Simulation summary

With PET-OMat-S (machine-learned potential), we obtain for rhombohedral double perovskite Ba₂BiTaO₆ (-1.6% strain applied along the [112̄0] axis) (remark: doubtful: the cells may differ in a second way, such as a distortion that only some of them made, so their differences needn't come from the stated change) an energy relative to the unstrained structure of -0.426 meV/atom and a uniaxial stress σ (positive in tension) of -0.754 GPa. Calculations on C49 ZrSi₂ (biaxially strained by +1% in the (010) plane) with PET-MAD-S 1.6 (machine-learned potential) yield an energy relative to the unstrained structure of 2.763 meV/atom and an avg. in-plane stress (+ = tension) of 2.584 GPa. Calculations on SrZnBiF (space group P4/nmm) (biaxially strained by +1% in the (001) plane) with PBEsol yield an energy relative to the unstrained structure of 1.115 meV/atom and an avg. in-plane stress (+ = tension) of 0.797 GPa. Calculations on In5GaAl2N2P6 (space group Cm) (-2% uniaxial strain along [001]) with PBEsol yield an energy relative to the unstrained structure of 2.362 meV/atom and a uniaxial stress σ (positive in tension) of -1.841 GPa. Calculations on Li₅PS₄Cl₂ (space group Amm2) (uniaxial strain ∥ [010]: -4.5%, transverse dimensions constant) with PET-OMAD-S (machine-learned potential) yield an energy relative to the unstrained structure of 6.225 meV/atom and a uniaxial stress σ (positive in tension) of -2.567 GPa. With PET-OMat-S (machine-learned potential), we obtain for NbNi₂ (space group Fd3̄m) (biaxially strained by +1.6% in the (001) plane) an energy relative to the unstrained structure of 5.979 meV/atom and an avg. in-plane stress (+ = tension) of 4.478 GPa. With CHGNet 0.3.0 (machine-learned potential), we obtain for L12 VRh₃ (biaxially strained by +0.8% in the (111) plane) an energy relative to the unstrained structure of 1.700 meV/atom and an avg. in-plane stress (+ = tension) of 2.410 GPa. Calculations on TiTaPt₂AlCu₃ (space group Pmm2) (ε_biax = -3% in the (001) plane, all other strains zero) with r2SCAN (remark: doubtful) yield an energy relative to the unstrained structure of 35.36 meV/atom. With EAM (force field), we obtain for TiWNiAl₅ (space group P2) (uniaxial strain ∥ [010]: +3%, transverse dimensions constant) (remark: doubtful: it relaxed to a cell whose proportions differ from the given one's by over 8%) an energy relative to the unstrained structure of 5.864 meV/atom and a uniaxial stress σ (positive in tension) of 3.460 GPa. Calculations on Sb₂Te₃ (space group P3̄m1) (+3% strain applied along the [11̄00] axis) with CHGNet 0.3.0+D3(BJ) (machine-learned potential) yield an energy relative to the unstrained structure of 0.566 meV/atom and a uniaxial stress σ (positive in tension) of 0.198 GPa. With r2SCAN, we obtain for In₂Ga₃P₄Sb (space group R3m) (uniaxial strain ∥ [112̄0]: -4.5%, transverse dimensions constant) an energy relative to the unstrained structure of 21.36 meV/atom and a uniaxial stress σ (positive in tension) of -6.450 GPa. With HISS, we obtain for Rh₂RuAl₄ (space group R3m) (biaxially strained by +2% in the (0001) plane) an energy relative to the unstrained structure of 10.38 meV/atom and an avg. in-plane stress (+ = tension) of 5.453 GPa. Calculations on Cd₂CrAl₃O₈ (space group R3̄m) (under +1.12% shear between [112̄0] and [0001]) with MACE-MPA-0 (machine-learned potential) yield an energy relative to the unstrained structure of 0.257 meV/atom and a shear stress of 0.662 GPa. Calculations on CaRhFeAsP (space group Imm2) (under +2.25% shear between [010] and [001]) with PET-OMat-S (machine-learned potential) yield an energy relative to the unstrained structure of 1.080 meV/atom and a shear stress of 0.918 GPa. With PET-MAD-S 1.6 (machine-learned potential), we obtain for BaAu (space group Pnma) (+0.75% strain applied along the [010] axis) an energy relative to the unstrained structure of 0.160 meV/atom and a uniaxial stress σ (positive in tension) of 0.209 GPa. Calculations on K₂NaLaF₆ (space group I4/m) (biaxially strained by +1.5% in the (001) plane) with SevenNet-l3i5 (machine-learned potential) yield an energy relative to the unstrained structure of 1.124 meV/atom and an avg. in-plane stress (+ = tension) of 0.625 GPa. With LDA, we obtain for UFe2Si2 (space group I4/mmm) (+2.25% biaxial strain in the (001) plane, other dimensions held) (remark: doubtful) an energy relative to the unstrained structure of 21.25 meV/atom and an avg. in-plane stress (+ = tension) of 10.54 GPa. With LDA, we obtain for Ni₄SiGe₃ (space group Pm) (biaxially strained by +3% in the (010) plane) (remark: doubtful) an energy relative to the unstrained structure of 10.17 meV/atom. With MACE-MPA-0 (machine-learned potential), we obtain for Ca₄TeSF₄ (space group Cmmm) (+1.2% strain applied along the [010] axis) an energy relative to the unstrained structure of 0.886 meV/atom and a uniaxial stress σ (positive in tension) of 1.279 GPa. With PET-OMat-S (machine-learned potential), we obtain for Ru₄Cu₃Al₃ (space group Cm) (biaxially strained by +1.6% in the (001) plane) an energy relative to the unstrained structure of 2.530 meV/atom and an avg. in-plane stress (+ = tension) of 1.830 GPa. With SevenNet-0 (machine-learned potential), we obtain for Be₃CdHg₃S₇ (space group R3m) (+1% strain applied along the [0001] axis) an energy relative to the unstrained structure of 0.641 meV/atom and a uniaxial stress σ (positive in tension) of 0.977 GPa. Calculations on Sc₅CuSe₆S₂ (space group R3m) (biaxially strained by +1% in the (0001) plane) with PBEsol yield an energy relative to the unstrained structure of 1.278 meV/atom and an avg. in-plane stress (+ = tension) of 0.965 GPa. With r2SCAN, we obtain for Rb₂AgLaCl₆ (space group Fm3̄m) (biaxially strained by -0.75% in the (110) plane) an energy relative to the unstrained structure of 0.442 meV/atom and an avg. in-plane stress (+ = tension) of -0.226 GPa. Calculations on Sc₂CoAl₄Ge₂ (space group I4/mmm) (ε_biax = -3.6% in the (100) plane, all other strains zero) with r2SCAN (remark: doubtful) yield an energy relative to the unstrained structure of 40.29 meV/atom. Calculations on zircon-type ScPO₄ (+0.8% strain applied along the [100] axis) with PBEsol yield an energy relative to the unstrained structure of 0.401 meV/atom and a uniaxial stress σ (positive in tension) of 1.949 GPa. Calculations on LaSeF (space group P6₃/mmc) (ε_biax = +2% in the (0001) plane, all other strains zero) with PBEsol yield an energy relative to the unstrained structure of 11.57 meV/atom and an avg. in-plane stress (+ = tension) of 4.555 GPa. With CHGNet 0.3.0 (machine-learned potential), we obtain for an atomically thin sheet of Sb₄SSeTe₄ (uniaxial ε = -1% along the shortest lattice translation) an energy relative to the unstrained structure of 0.104 meV/atom and a 2D uniaxial stress σ (positive in tension) of -0.115 N/m. With MACE-MPA-0 (machine-learned potential), we obtain for Rh8Au (space group I4/mmm) (-3% biaxial strain in the (001) plane) an energy relative to the unstrained structure of 31.09 meV/atom and an avg. in-plane stress (+ = tension) of -12.26 GPa. With PET-OMat-S (machine-learned potential), we obtain for CsNpAgS₃ (space group Cmcm) (biaxially strained by +3.6% in the (001) plane) an energy relative to the unstrained structure of 13.65 meV/atom and an avg. in-plane stress (+ = tension) of 2.026 GPa. Calculations on C₄H₅NO₄S (space group P1̄) (ε_biax = +4.5% in the (001) plane, all other strains zero) with r2SCAN+rVV10 yield an energy relative to the unstrained structure of 3.173 meV/atom and an avg. in-plane stress (+ = tension) of 0.969 GPa. With PBEsol, we obtain for parawollastonite-type CdSiO₃ (+1% strain applied along the [010] axis) an energy relative to the unstrained structure of 0.621 meV/atom and a uniaxial stress σ (positive in tension) of 1.573 GPa. Calculations on CdHg₂S₂Se (space group R3m) (biaxially strained by -0.75% in the (0001) plane) with r2SCAN yield an energy relative to the unstrained structure of 0.933 meV/atom and an avg. in-plane stress (+ = tension) of -0.672 GPa.